DFT results

1. Li2PNS2 [Cmc21, no. 36]: r2SCAN D_calc 2.16 g/cm³, E_hull (compound itself excluded from the hull) 40 meV atom⁻¹, cohesive energy (E_coh) 3.87 eV per atom
2. CuAlTe2 (copper aluminum telluride) [I-42d, no. 122]: r2SCAN D_calc 5.24 g/cm³, E_hull (compound itself excluded from the hull) -35 meV atom⁻¹, cohesive energy (E_coh) 3.43 eV per atom [experimental value: density = 5.5 g/cm³ (chalcopyrite)]
3. AuLiSe [Cmcm, no. 63]: r2SCAN+rVV10 D_calc 7.21 g/cm³, E_hull (compound itself excluded from the hull) 96 meV atom⁻¹, cohesive energy (E_coh) 3.36 eV per atom
4. KSb2 [Fd-3m, no. 227]: PBE D_calc 4.81 g/cm³, E_hull (compound itself excluded from the hull) 29 meV atom⁻¹, cohesive energy (E_coh) 2.36 eV per atom, D(E_F) 0.42 per eV per atom
5. kappa-aluminium oxide: r2SCAN D_calc 3.77 g/cm³, E_hull (compound itself excluded from the hull) 24 meV atom⁻¹, cohesive energy (E_coh) 6.43 eV per atom [experimental value: density = 3.72 g/cm³ (κ); Al2O3 (phase not stated): cohesive energy = 3076 kJ/mol (298 K, standard enthalpy of atomisation)]
6. K2AgBiCl6 [R3]: r2SCAN+rVV10 D_calc 3.51 g/cm³, E_hull (compound itself excluded from the hull) 39 meV atom⁻¹, cohesive energy (E_coh) 3.11 eV per atom
7. TlGe2SbSe6 [P1, no. 1]: r2SCAN+rVV10 D_calc 5.54 g/cm³, E_hull (compound itself excluded from the hull) 31 meV atom⁻¹, cohesive energy (E_coh) 3.26 eV per atom
8. AcOBr (actinium oxybromide) [P4/nmm, no. 129]: r2SCAN+D4 D_calc 7.79 g/cm³, E_hull (compound itself excluded from the hull) -209 meV atom⁻¹ [experimental value: density = 7.89 g/cm³ (PbFCl type, X-ray density from lattice constants, X-ray diffraction)]
9. AlMn2B4 [Immm, no. 71]: r2SCAN D_calc 5.09 g/cm³, E_hull (compound itself excluded from the hull) 51 meV atom⁻¹, cohesive energy (E_coh) 5.23 eV per atom, D(E_F) 0.21 per eV per atom
10. CdRh2Te [Fm-3m, no. 225]: r2SCAN D_calc 10.88 g/cm³, E_hull (compound itself excluded from the hull) 250 meV atom⁻¹, cohesive energy (E_coh) 3.59 eV per atom, D(E_F) 0.93 per eV per atom
11. NiLi2N [P-3m1, no. 164]: r2SCAN D_calc 3.37 g/cm³, cohesive energy (E_coh) 3.56 eV per atom
12. Bi2InCl [R3m, no. 160]: r2SCAN D_calc 6.76 g/cm³, E_hull (compound itself excluded from the hull) 74 meV atom⁻¹, cohesive energy (E_coh) 2.49 eV per atom